Simulation summary

DFT-r2SCAN predicts that Ni at the coincidence interface of Mo(110) with Ta-terminated WC-type TaN(0001) (one solute atom per 1.05 nm², matched at 15:14 surface cells, rotated by 0.4°, TaN strained by 1.4% and -0.7%) (remark: not checked against measurements; an idealized interface, with no sites tried inside the TaN; the host has moments that may be an artifact) has an E_seg^FS, solute from a bulk substitutional site in Mo to the TaN fracture surface (negative = binding) of -1.20 eV.

DFT-r2SCAN gives Ir at the [001] Σ13 (510) symmetric tilt grain boundary in bcc Mo (area per solute atom of 0.76 nm²) (remark: not checked against measurements) a free-surface segregation energy, ΔE_seg^FS, relative to substitutional solute in bulk Mo, for the lowest-energy site on either fracture surface (negative = segregation favored) of -1.51 eV.